HgCl2 (Pnma) | r2SCAN+rVV10 | ΔEf -0.84 eV atom⁻¹ [lab value: formation enthalpy -230.1 kJ/mol (orthorhombic, 298 K)]
V2MoMn (P4/mmm) | r2SCAN meta-GGA | ΔEf -0.13 eV atom⁻¹
ordered Mg2.5Zn2.5Pd (Immm, no. 71) | r2SCAN meta-GGA | ΔEf -0.31 eV atom⁻¹
Fe3GaV (Cmcm, no. 63) | r2SCAN meta-GGA | ΔEf -0.13 eV atom⁻¹
AuC2V4Zn (P-6m2, no. 187) | r2SCAN meta-GGA | ΔEf -0.44 eV atom⁻¹
ordered OsAs0.5P1.5 (Pm, no. 6) | r2SCAN meta-GGA | ΔEf -0.51 eV atom⁻¹
LaGeSi (Imma) | r2SCAN meta-GGA | ΔEf -0.72 eV atom⁻¹
Na2Hg3S4 (Pbca) | r2SCAN meta-GGA | ΔEf -0.62 eV atom⁻¹
As3Ca2PPd4 (P-4m2, no. 115) | r2SCAN meta-GGA | ΔEf -0.78 eV atom⁻¹
ordered Ba0.5Ca0.5Si2 (Pbam, no. 55) | r2SCAN meta-GGA | ΔEf -0.34 eV atom⁻¹
B4Co11Er3 (P6/mmm, no. 191) | r2SCAN meta-GGA | ΔEf -0.32 eV atom⁻¹
GaSr2Te5Y (Cmc2_1, no. 36) | r2SCAN+rVV10 | ΔEf -1.48 eV atom⁻¹
Cu2Se3Zr (C2/m, no. 12) | r2SCAN meta-GGA | ΔEf -0.89 eV atom⁻¹
Ca10Ge3Pt7 (P6_3/mcm, no. 193) | r2SCAN meta-GGA | ΔEf -0.98 eV atom⁻¹
C2H3CuN4S (P2_1/c, no. 14) | r2SCAN+rVV10 | ΔEf 0.07 eV atom⁻¹
IrK2O12Te3 (C2/m, no. 12) | r2SCAN meta-GGA | ΔEf -1.25 eV atom⁻¹
Li2ScCl5 (Cmcm) | r2SCAN meta-GGA | ΔEf -2.20 eV atom⁻¹
Fe3Hf2Si4 (Cmce, no. 64) | r2SCAN meta-GGA | ΔEf -0.53 eV atom⁻¹
Ti3Ni2Rh (P2/m) | r2SCAN meta-GGA | ΔEf -0.51 eV atom⁻¹
AlBCs2S4 (Fddd, no. 70) | r2SCAN+rVV10 | ΔEf -1.25 eV atom⁻¹
Y8Sb3Te4S (R-3m) | r2SCAN+rVV10 | ΔEf -1.60 eV atom⁻¹
Ga5IrY (P4/mmm, no. 123) | r2SCAN meta-GGA | ΔEf -0.60 eV atom⁻¹
BCa3O3P (P6_3/mmc, no. 194) | r2SCAN meta-GGA | ΔEf -2.60 eV atom⁻¹
Al3MnRh2Ti3 (P-62m, no. 189) | r2SCAN meta-GGA | ΔEf -0.65 eV atom⁻¹